With HSE06, we obtain for the (110) surface of W2Sc2C3 in No. 12 (9.1 Å film) an average DOS within approximately ±0.2 eV of the Fermi level of 0.436 states/eV per atom.